Ti2IrO6 (P21/c); r2SCAN+U (remark: not an altermagnet, but too close in energy to one to be ranked); transport spin polarization for the optimal current direction 0.00 %; largest altermagnetic splitting between spin-up and spin-down bands 0.00 eV; mean altermagnetic spin-splitting energy ⟨ΔE⟩ 0.000 eV
BaCaGe2O6 (P-1), spin-unpolarized; DFT (r2SCAN); mean atomic volume 14.9 A^3/atom
Li5GaS4 (P-42m), (212) surface plane; DFT (r2SCAN); E_surf 0.34 J m-2
PdCrSe3 (P21/c); r2SCAN+rVV10; net magnetization 0.53 μB/atom